Simulation summary

When the (101) surface of LaPd4In2 (I4/mmm) (13.1 Å film) is calculated with OFR2 (remark: doubtful: it includes the strain energy of another functional's geometry), the γ_surf is 1.1 J m⁻².

We ran PBEsol+DMFT on the neutral V_Zr defect in tetragonal ZrMnPt₂ (P4/mmm, #123) (32-atom cell) and found that its largest screened d-shell local moment in the paramagnetic phase is 3.634 μB and its largest instantaneous d-shell magnetic moment is 3.773 μB.

When monoclinic MnRuP₄ (P2/m, #10) is calculated with r²SCAN, the volume is 14 Å3/atom.

We ran HSE on orthorhombic Ra₄TeSH₄ (Cmmm, #65) and found that its theoretical energy gap is 2.8 eV.

When the neutral V_Fe defect in tetragonal Fe₂CoGa (P4/mmm, #123) (32-atom cell) is calculated with HISS, the total spin magnetic moment of the cell is 58.01 μB and the largest atomic spin magnetic moment is 3.259 μB.

We ran HSE on a tetragonal Rb₂AsOF₅(1 0 0) slab (I4mm, #107) (5.9 Å film) and found that its ionisation energy is 7.3 eV.

When hexagonal PtCuZn₃Sn₂ (P6₃/mmc, #194) is calculated with HSE, the DOS within ~0.4 eV of EF is 0.217 states/eV per atom.

When a trigonal Ga₂Al₂NP₃(112̄0) slab (P3m1, #156) (7.3 Å film) is calculated with GGA-PBEsol, the theoretical energy gap is 1.7 eV.

We ran vdW-DF-cx on monoclinic RuPd₃SiGe₃ (Pm, #6) and found that its E_f is -0.4 eV atom⁻¹.

When monoclinic BaSrGeSe₄ (P2₁/m, #11) is calculated with r²SCAN, the unit-cell parameter a is 7.099 Å, the unit-cell parameter b is 7.094 Å and the unit cell dimension c is 8.853 Å.

We ran r2SCAN+D3(BJ) on the neutral V_H defect (site 4 of 4) in triclinic AgCN₄H₄ (P1̄, #2) (40-atom cell) (remark: doubtful: differences from other cells or methods may come from unequal k-meshes, smearings or other settings) and found that its largest atomic spin magnetic moment is 0.203 μB.

When FeAl6 (Cmcm) is calculated with DFT-LDA, the DOS within ~0.4 eV of EF is 0.341 states/eV per atom.